Task: estimate the HSEsol result for a neutral S-on-Se antisite in a sheet of Hf3S3Se2Te (36-atom cell).
Answer: calculated largest energy gap near the Fermi level 1.262 eV and calculated energy gap between occupied and unoccupied states 1.262 eV